First-principles data

At the PBE0-D3(BJ)//ωB97X-D3(BJ) level, the gas-phase dissociative electron attachment e⁻ + InMe2(nBu) → InMe2 + nBu⁻ (remark: not checked against measurements) shows a thermochemical threshold energy at 0 K of 2.58 eV.